DFT results

When PrN [Fm-3m] is calculated with LDA, the total magnetic moment per atom is 0.88 μB per atom.